Simulation summary

Calculations on Er2PoS2 in Immm, No. 71 with r²SCAN+rVV10 shifted to the HSE06 gap yield a RI (long-wavelength limit) of 2.61, an ε_∞ of 6.81, a refractive index at a wavelength of 589 nm of 2.95, a long-wavelength refractive-index anisotropy of 0.375, a birefringence (λ = 589 nm) of 0.638 and a photon energy at which the direct absorption coefficient reaches 1 μm⁻¹ of 2.45 eV.
Calculations on EuCs3F6 in R-3m, No. 166 with r²SCAN shifted to the HSE06 gap yield a RI (long-wavelength limit) of 1.40, an ε_∞ of 1.95, a refractive index at a wavelength of 589 nm of 1.40, a long-wavelength refractive-index anisotropy of 0.004, a birefringence (λ = 589 nm) of 0.004 and a ν_d of 110.